MACE-MPA-0 (machine-learned potential) predicts that MgZn₂HgSSe₃ (Pm) has a bulk elastic modulus of 50 GPa.

PET-OMat-S (machine-learned potential) predicts that Fe₂Co₂SiGe (Pmn2₁) has a bulk elastic modulus of 169 GPa.

DFT-PBEsol predicts that Fe₆In₂Sn₃Pb (Imm2) (remark: not the ground state) has a bulk elastic modulus of 110 GPa.

DFT-PBEsol predicts that VSi₂O₆ (C2/c) has a bulk elastic modulus of 112 GPa.

PET-MAD-S 1.6+D3(BJ) (machine-learned potential) gives AlInGa4SeS5 (Cm) a bulk elastic modulus of 36 GPa.

DFT-PBEsol predicts that Zr₅RhZn₄ (P4/mmm) has a bulk elastic modulus of 128 GPa.

DFT-HSE06 gives La₂Zn₆SiGe (Amm2) a bulk elastic modulus of 78 GPa.

DFT-r2SCAN gives MnGaAl (Amm2) (remark: doubtful) a bulk elastic modulus of 95 GPa.

DFT-PBEsol gives SrPdAuSi₂ (I4̄m2) a bulk elastic modulus of 104 GPa.

PET-OMat-S (machine-learned potential) gives BaRh₃Zn₂ (P6/mmm) a bulk elastic modulus of 104 GPa.

DFT-PBEsol predicts that TaCo2Ni (I-4m2) has a bulk elastic modulus of 251 GPa.

MEAM (force field) gives Co₄Ni₃ (P6₃/m) a bulk elastic modulus of 205 GPa.

DFT-PBEsol gives YPd2Si (P63/mmc) a bulk elastic modulus of 132 GPa.

PET-MAD-S 1.6 (machine-learned potential) gives Ti2NbZn3 (P4/mmm) a bulk elastic modulus of 119 GPa.

DFT-PBEsol gives Mg₅Hf₃ (P4/mmm) a bulk elastic modulus of 55 GPa.

DFT-PBEsol predicts that Ti2MnFe (P4/mmm) has a bulk elastic modulus of 199 GPa.